HSE06 ΔSCF on r2SCAN geometries run on InGaZnO4 in the amorphous state, O atom (of those within 4 Å) whose 1s level changes most at interstitial H (charge -1) (remark: not checked against measurements; a learned potential made the glass; without the cell's charged background, about 0.2 eV higher per unit of positive charge; some sites aren't minima in HSE06; some sites include a lasting rearrangement of the glass; most sites probably have a lower form) finished: core-level O 1s binding-energy shift (relative to its element's mean in the defect-free film, mean over the 5 sites where it's bonded to 2 In, 1 Ga and 1 Zn) = -0.37 eV, core-level O 1s binding-energy shift (relative to its element's mean in the defect-free film, mean over the 3 sites where it's bonded to 3 In) = -0.90 eV, core-level O 1s binding-energy shift (relative to its element's mean in the defect-free film, mean over the 3 sites where it's bonded to 1 In and 2 Ga) = 0.45 eV, core-level O 1s binding-energy shift (relative to its element's mean in the defect-free film, mean over the 4 sites where it's bonded to 1 In, 1 Ga and 1 Zn) = -0.42 eV, core-level O 1s binding-energy shift (relative to its element's mean in the defect-free film, mean over the 16 sites where it's bonded to 1 In, 1 Ga and 2 Zn) = -0.05 eV
LAK ΔSCF on r2SCAN geometries run on monoclinic HfO2(010) between TiN(001) electrodes with 3.7 more O per nm², O atom (bonded to 1 Al at 1.84 Å and 2 Hf at 2.02 to 2.15 Å; bonded to the added Al; 4.1 Å into the monoclinic HfO2(010) from the electrode's outer plane) at Al on Hf's site (3.3 Å into the monoclinic HfO2(010) from the electrode's outer plane) in a stack (remark: atoms' shifts narrowly missed their lab check; one small model of the interface; the shift's zero is unsure by a few tenths of an eV) finished: core-level O 1s binding-energy shift (relative to the mean line 3 to 5.5 Å from the metal in the monoclinic HfO2(010) without the defect) = -0.37 eV
r2SCAN ΔSCF run on amorphous indium-gallium oxide (1:1 In:Ga), O atom (neighbours Ga at 2.02 Å (which has 5 O), In at 2.17 Å (5 O), In at 2.19 Å (6 O), Ga at 2.27 Å (4 O); 2.37 Å from the defect) at an O vacancy (charge 0; the missing O was bonded to 3 In and 1 Ga; nearest metals Ga at 1.8 Å, In at 1.8 Å, In at 2.2 Å, In at 2.5 Å and Ga at 3.3 Å) (remark: not checked against measurements; a learned potential made the glass) finished: core-level O 1s binding-energy shift (relative to its element's mean in the defect-free film) = -0.03 eV
r2SCAN ΔSCF run on ZnO, Na-on-Zn substitution (Na(Zn)), charge -1, atom: O with 3 Zn at 1.91 to 1.92 Å and 1 Na at 2.18 Å, 2.2 Å from the defect (remark: such values missed their lab check) finished: core-level O 1s binding-energy shift (relative to the perfect crystal) = -1.08 eV, initial-state part of the O 1s shift (relative to the perfect crystal) = -1.23 eV, final-state (screening) part of the O 1s shift (relative to the perfect crystal) = 0.15 eV
PBEsol ΔSCF on HSE06 geometries run on amorphous SiO2 on β-Ga2O3(010), O atom (bonded to 2 Si at 1.61 to 1.62 Å with an angle of 140°; 6.2 Å into the amorphous SiO2 from the interface) in a stack (remark: atoms' shifts narrowly missed their lab check; one small model of the interface; includes this model's interface dipole) finished: core-level O 1s binding-energy shift (relative to the mean line inside the β-Ga2O3) = 1.02 eV, initial-state part of the O 1s shift (relative to the mean line inside the β-Ga2O3) = -0.52 eV, final-state (screening) part of the O 1s shift (relative to the mean line inside the β-Ga2O3) = 1.54 eV
LAK ΔSCF on r2SCAN geometries run on amorphous mixed oxide of indium, gallium and zinc in the atomic proportions 4:2:3, O atom (neighbours Zn at 1.90 Å (which has 4 O), In at 2.13 Å (5 O), In at 2.15 Å (6 O); 2.57 Å from the defect) at interstitial H (charge -1; as H on metal; nearest metals Zn at 1.6 Å, In at 2.1 Å, In at 2.9 Å, In at 3.0 Å and In at 3.1 Å) (remark: not checked against measurements; a learned potential made the glass; usually not the lowest form at this charge; without the cell's charged background, about 0.2 eV higher per unit of positive charge) finished: core-level O 1s binding-energy shift (relative to its element's mean in the defect-free film) = -0.94 eV
HSE06 ΔSCF on r2SCAN geometries run on amorphous mixed oxide of indium, gallium and zinc in the atomic proportions 1:3:2, O atom (neighbours Ga at 1.81 Å (which has 4 O), In at 2.11 Å (5 O), In at 2.24 Å (6 O)), quenched sample no. 4, free of defects (remark: not checked against measurements; a learned potential made the glass) finished: core-level O 1s binding-energy shift (relative to its element's mean in the defect-free film) = -0.67 eV
PBEsol ΔSCF on r2SCAN geometries run on AlN, Ga-O pair (Ga(Al)–O(N)), charge +1, atom: O with 3 Al at 1.92 to 1.94 Å and 1 Ga at 2.09 Å, part of the defect (remark: such values missed their lab check) finished: core-level O 1s binding-energy shift (relative to O on N's site at charge +1) = -0.25 eV
r2SCAN ΔSCF run on amorphous In-Ga-Zn oxide (In:Ga:Zn = 5:1:3), O atom (neighbours Ga at 1.85 Å (which has 4 O), Zn at 1.97 Å (4 O), In at 2.11 Å (5 O), Zn at 2.46 Å (3 O); 3.19 Å from the defect) at an O vacancy (charge 0; the missing O was bonded to 2 In and 2 Zn; nearest metals Zn at 1.7 Å, Zn at 1.8 Å, In at 2.4 Å, In at 2.7 Å and Zn at 2.7 Å) (remark: not checked against measurements; a learned potential made the glass) finished: core-level O 1s binding-energy shift (relative to its element's mean in the defect-free film) = 0.34 eV
LAK ΔSCF on r2SCAN geometries run on In2O3 in the amorphous state, O atom (of a hydroxyl; neighbours In at 2.10 Å (which has 4 O), In at 2.13 Å (5 O); H at 0.983 Å; 0.98 Å from the defect) at interstitial H (charge +1; as a hydroxyl; nearest metals In at 2.7 Å, In at 2.8 Å, In at 3.1 Å, In at 3.2 Å and In at 3.2 Å) (remark: a learned potential made the glass; includes a lasting rearrangement of the glass; without the cell's charged background, about 0.2 eV higher per unit of positive charge) finished: core-level O 1s binding-energy shift (relative to its element's mean in the defect-free film) = 2.04 eV
HSE06 ΔSCF run on SiO2 on (001) silicon under 1.5% in-plane biaxial compression, O atom (bonded to 1 H at 0.96 Å and 1 Si at 1.61 Å with an angle of 120°; 5.4 Å into the amorphous SiO2 from the interface) in a stack (remark: atoms' shifts narrowly missed their lab check; one small model of the interface) finished: core-level O 1s binding-energy shift (relative to the mean line inside the amorphous SiO2) = -0.13 eV
LAK ΔSCF on r2SCAN geometries run on amorphous indium-gallium oxide (3:1 In:Ga), O atom (neighbours Ga at 1.84 Å (which has 4 O), In at 2.11 Å (5 O), In at 2.21 Å (6 O); 2.57 Å from the defect) at an O vacancy (charge 0; the missing O was bonded to 2 In and 2 Ga; nearest metals Ga at 1.8 Å, In at 1.9 Å, Ga at 2.2 Å, In at 2.7 Å and Ga at 3.3 Å) (remark: not checked against measurements; a learned potential made the glass; it may ionize in a larger cell) finished: core-level O 1s binding-energy shift (relative to its element's mean in the defect-free film) = 0.13 eV
HSE06 ΔSCF on r2SCAN+rVV10 geometries run on (101) face of alpha-cristobalite SiO2 carrying 4.9 hydroxyls per square nanometre as single silanols, O atom (in C5H7HfO2; bonded to H and Hf; accepting an H bond from O, donating an H bond to O; one of 2 alike) of the adsorbed product of the step O-Hf(C5H5)(NMe2)(OH)* + H2O → O-Hf(C5H5)(OH)2* + HNMe2 (earlier: HfCp(NMe2)3 binds at O-H and loses NMe2 as HNMe2, then H2O replaces the grafted group's NMe2 with OH, releasing HNMe2), adsorbed at an areal density of 0.61/nm² (remark: not checked against measurements; the product may have lower forms) finished: core-level O 1s binding-energy shift (relative to O bonded to 2 H in gaseous H2O) = -2.56 eV
PBEsol ΔSCF on HSE06 geometries run on bilayer of a-HfO2 on top of a-InGa3Zn2O8, O atom (bonded to 2 Ga at 1.81 to 1.88 Å and 1 Zn at 1.93 Å; 3.2 Å from the defect's centre; 5.6 Å into the amorphous InGa3Zn2O8 from the interface) at an O vacancy with added N (charge -1; 6.2 Å into the amorphous InGa3Zn2O8 from the interface) in a stack (remark: atoms' shifts narrowly missed their lab check; one small model of the interface; includes a wider rearrangement of the stack) finished: core-level O 1s binding-energy shift (relative to the same atom without the defect) = -0.32 eV, initial-state part of the O 1s shift (relative to the same atom without the defect) = -0.33 eV, final-state (screening) part of the O 1s shift (relative to the same atom without the defect) = 0.01 eV
PBEsol ΔSCF on HSE06 geometries run on β-phase Ga2O3(-201) with an amorphous Al2O3 overlayer, O atom (bonded to 3 Ga at 1.78 to 1.94 Å; 2.9 Å from the defect's centre; 1.3 Å into the β-Ga2O3 from the interface) at an O vacancy with added F (charge +1; 1.1 Å into the β-Ga2O3 from the interface) in a stack (remark: atoms' shifts narrowly missed their lab check; one small model of the interface; the glass has partly ordered) finished: core-level O 1s binding-energy shift (relative to the mean line inside the β-Ga2O3 without the defect) = 0.48 eV, initial-state part of the O 1s shift (relative to the mean line inside the β-Ga2O3 without the defect) = 0.26 eV, final-state (screening) part of the O 1s shift (relative to the mean line inside the β-Ga2O3 without the defect) = 0.22 eV
PBEsol ΔSCF on HSE06 geometries run on bilayer of a-Al2O3 on top of a-InGaZnO4, O atom (bonded to 2 Al at 1.76 to 1.84 Å and 1 Zn at 2.03 Å; 0.3 Å into the amorphous Al2O3 from the interface) in a stack (remark: atoms' shifts narrowly missed their lab check; one small model of the interface; the band offset between the layers probably has the wrong sign) finished: core-level O 1s binding-energy shift (relative to the mean line inside the amorphous InGaZnO4) = 0.19 eV, initial-state part of the O 1s shift (relative to the mean line inside the amorphous InGaZnO4) = -0.58 eV, final-state (screening) part of the O 1s shift (relative to the mean line inside the amorphous InGaZnO4) = 0.77 eV
PBEsol ΔSCF on HSE06 geometries run on Si4O5N2 on Si(001), O atom (bonded to 2 Si at 1.63 to 1.65 Å with an angle of 121°; 3.4 Å from the defect's centre; 1.8 Å into the Si from the interface) at a Si dangling bond (backed by three Si, a model of the Pb1 centre) (charge 0; spin moment 1 μB; 1.1 Å into the Si from the interface) in a stack (remark: atoms' shifts narrowly missed their lab check; one small model of the interface; the mean of any spin-split line; includes this model's interface dipole) finished: core-level O 1s binding-energy shift (relative to the mean line inside the amorphous Si4O5N2 without the defect) = -1.45 eV
PBEsol ΔSCF on r2SCAN geometries run on α-SnO (P4/nmm), In on Sn's site, charge -1, atom: O with 3 Sn at 2.17 to 2.19 Å and 1 In at 2.39 Å, 2.4 Å from the defect (remark: such values missed their lab check) finished: core-level O 1s binding-energy shift (relative to the perfect crystal) = -0.37 eV
HSE06 ΔSCF on r2SCAN geometries run on amorphous mixed oxide of indium, gallium and zinc in the atomic proportions 10:1:1, O atom (neighbours Zn at 1.94 Å (which has 4 O), In at 2.05 Å (5 O), In at 2.12 Å (6 O); 3.88 Å from the defect) at an O vacancy holding one H (charge -1; as H on metal; the missing O was bonded to 4 In; nearest metals In at 2.2 Å, In at 2.2 Å, In at 2.2 Å, In at 2.3 Å and In at 3.6 Å) (remark: not checked against measurements; a learned potential made the glass; it may ionize in a larger cell; metals trap two of the electrons, and in HSE06 such forms are almost never as stable as charge +1; without the cell's charged background, about 0.2 eV higher per unit of positive charge) finished: core-level O 1s binding-energy shift (relative to its element's mean in the defect-free film) = -0.80 eV
PBEsol ΔSCF on HSE06 geometries run on bilayer of a-SiO2 on top of a-InGaZnO4, O atom (bonded to 1 H at 1.00 Å, 1 Si at 1.68 Å and 1 Ga at 2.15 Å; bonded to the added H; 0.6 Å into the amorphous InGaZnO4 from the interface) at interstitial H (charge +1; at the interface) in a stack (remark: atoms' shifts narrowly missed their lab check; one small model of the interface; includes a wider rearrangement of the stack) finished: core-level O 1s binding-energy shift (relative to the mean line inside the amorphous InGaZnO4 without the defect) = 1.78 eV, initial-state part of the O 1s shift (relative to the mean line inside the amorphous InGaZnO4 without the defect) = 0.44 eV, final-state (screening) part of the O 1s shift (relative to the mean line inside the amorphous InGaZnO4 without the defect) = 1.34 eV
PBEsol ΔSCF on HSE06+D3(BJ) geometries run on amorphous Al2O3 on single-layer WSe2, O atom (bonded to 1 H at 0.96 Å and 1 Al at 1.76 Å with an angle of 114°; 1.1 Å into the amorphous Al2O3 from the interface) in a stack (remark: atoms' shifts narrowly missed their lab check; one small model of the interface) finished: core-level O 1s binding-energy shift (relative to the mean line inside the amorphous Al2O3) = -0.27 eV, initial-state part of the O 1s shift (relative to the mean line inside the amorphous Al2O3) = -0.37 eV, final-state (screening) part of the O 1s shift (relative to the mean line inside the amorphous Al2O3) = 0.10 eV
r2SCAN ΔSCF on HSE06 geometries run on bilayer of a-Al2O3 on top of a-InGaZn4O7, O atom (bonded to 2 Al at 1.84 to 1.85 Å and 1 In at 2.13 Å; 3.7 Å from the defect's centre; 1.6 Å into the amorphous Al2O3 from the interface) at an O vacancy with added 2 H (charge +4; 0.3 Å into the amorphous InGaZn4O7 from the interface) in a stack (remark: atoms' shifts narrowly missed their lab check; one small model of the interface; includes a wider rearrangement of the stack; atoms move off their sites; the passivant doesn't stay bonded at the defect) finished: core-level O 1s binding-energy shift (relative to the same atom without the defect) = 0.96 eV
r2SCAN ΔSCF run on amorphous mixed oxide of indium, gallium and zinc in the atomic proportions 1:3:6, O atom (neighbours Ga at 1.79 Å (which has 4 O), Zn at 1.93 Å (4 O), Zn at 1.99 Å (4 O); 3.57 Å from the defect) at an O vacancy holding one H (charge +1; as H on metal; the missing O was bonded to 1 In, 2 Ga and 1 Zn; nearest metals Ga at 1.8 Å, Zn at 1.9 Å, In at 2.6 Å, Ga at 2.9 Å and Ga at 3.3 Å) (remark: not checked against measurements; a learned potential made the glass; includes a lasting rearrangement of the glass; without the cell's charged background, about 0.2 eV higher per unit of positive charge) finished: core-level O 1s binding-energy shift (relative to its element's mean in the defect-free film) = -0.54 eV
r2SCAN ΔSCF run on monoclinic HfO2, Zr-O pair (Zr(Hf)–O(i)), charge +2, atom: O with 2 O at 1.47 to 1.50 Å and 2 Hf at 2.27 to 2.61 Å, part of the defect (remark: such values missed their lab check; less sure, as charge may have moved towards the hole) finished: core-level O 1s binding-energy shift (relative to the mean over O's sites in the perfect crystal) = 5.48 eV, final-state (screening) part of the O 1s shift (relative to the mean over O's sites in the perfect crystal) = -0.65 eV
PBEsol ΔSCF on r2SCAN+rVV10 geometries run on clean (001) face of TiSi2 in the C54 structure, O atom (bonded to N, and to Ti of the surface) of intact adsorbed NO, adsorbed at an areal density of 0.64/nm² (remark: not checked against measurements; the thin slab distorts; the surface is metastable, as it has a lower form; at best metastable, as a reacted form is lower) finished: core-level O 1s binding-energy shift (relative to O bonded to 2 H in gaseous H2O, after adding the adsorbate-free surface's work function) = -5.00 eV
HSE06 ΔSCF run on Al2O3 on the cation-terminated In0.5Ga0.5As(001) surface, O atom (bonded to 3 Al at 1.80 to 1.96 Å; 2.7 Å from the defect's centre; 2.6 Å into the amorphous Al2O3 from the interface) at an O vacancy (charge +2; 3.3 Å into the amorphous Al2O3 from the interface) in a stack (remark: atoms' shifts narrowly missed their lab check; one small model of the interface; the alloy is an ordered stand-in) finished: core-level O 1s binding-energy shift (relative to the same atom without the defect) = 1.61 eV
HSE06 ΔSCF on r2SCAN geometries run on amorphous mixed oxide of indium, gallium and zinc in the atomic proportions 2:1:2, O atom (neighbours Ga at 1.82 Å (which has 5 O), Zn at 1.87 Å (4 O), Zn at 1.95 Å (5 O)), quenched sample no. 2, free of defects (remark: not checked against measurements; a learned potential made the glass) finished: core-level O 1s binding-energy shift (relative to its element's mean in the defect-free film) = -0.19 eV
RPBE ΔSCF on r2SCAN+rVV10 geometries run on clean Rh(111) surface, O atom (in C6H5CoO; bonded to C, and to Rh of the surface) of the adsorbed product of the step CoCp(CO)2 → Co(C5H5)(CO)* + CO*, adsorbed at an areal density of 1.01/nm² (remark: not checked against measurements; the product may have lower forms) finished: core-level O 1s binding-energy shift (relative to O bonded to C in gaseous CoCp(CO)2, after adding the adsorbate-free surface's work function) = -3.16 eV
LAK ΔSCF on r2SCAN geometries run on amorphous In-Ga-Zn oxide (In:Ga:Zn = 2:1:1), O atom (of those within 4 Å) whose 1s level changes most at an O vacancy holding one H (charge +1) (remark: not checked against measurements; a learned potential made the glass; without the cell's charged background, about 0.2 eV higher per unit of positive charge; some sites include a lasting rearrangement of the glass) finished: core-level O 1s binding-energy shift (relative to its element's mean in the defect-free film, mean over 20 sites) = 0.30 eV, core-level O 1s binding-energy shift (relative to its element's mean in the defect-free film, lowest of 20 sites) = -0.51 eV, core-level O 1s binding-energy shift (relative to its element's mean in the defect-free film, highest of 20 sites) = 0.84 eV, core-level O 1s binding-energy shift (relative to its element's mean in the defect-free film, mean over the 4 sites where it's bonded to 2 In, 1 Ga and 1 Zn) = 0.23 eV, core-level O 1s binding-energy shift (relative to its element's mean in the defect-free film, mean over the 3 sites where it's bonded to 2 In and 2 Zn) = 0.34 eV, core-level O 1s binding-energy shift (relative to its element's mean in the defect-free film, mean over the 4 sites where it's bonded to 3 In and 1 Ga) = 0.52 eV
PBEsol ΔSCF on r2SCAN geometries run on rutile GeO2, Nb-on-Ge substitution (Nb(Ge)), charge +1, atom: O with 2 Ge at 1.89 Å and 1 Nb at 1.97 Å, 2.0 Å from the defect (remark: such values missed their lab check) finished: core-level O 1s binding-energy shift (relative to the perfect crystal) = 0.41 eV
LAK ΔSCF on r2SCAN geometries run on amorphous indium-zinc oxide (1:3 In:Zn), O atom (of a hydroxyl; neighbours Zn at 1.98 Å (which has 4 O), Zn at 2.09 Å (4 O), Zn at 2.13 Å (5 O); H at 1.026 Å; 1.03 Å from the defect) at interstitial H (charge +1; as a hydroxyl; nearest metals Zn at 2.3 Å, Zn at 2.3 Å, Zn at 2.5 Å, Zn at 2.5 Å and In at 2.6 Å) (remark: a learned potential made the glass; without the cell's charged background, about 0.2 eV higher per unit of positive charge) finished: core-level O 1s binding-energy shift (relative to its element's mean in the defect-free film) = 1.12 eV
LAK ΔSCF on r2SCAN geometries run on amorphous mixed oxide of indium, gallium and zinc in the atomic proportions 1:1:2, O atom (neighbours Ga at 1.86 Å (which has 4 O), Zn at 1.91 Å (4 O), In at 2.13 Å (3 O); 3.41 Å from the defect) at an O vacancy (charge 0; the missing O was bonded to 1 In, 1 Ga and 2 Zn; nearest metals In at 1.5 Å, Zn at 2.2 Å, Zn at 2.3 Å, Ga at 2.7 Å and Zn at 3.5 Å) (remark: not checked against measurements; a learned potential made the glass) finished: core-level O 1s binding-energy shift (relative to its element's mean in the defect-free film) = -0.48 eV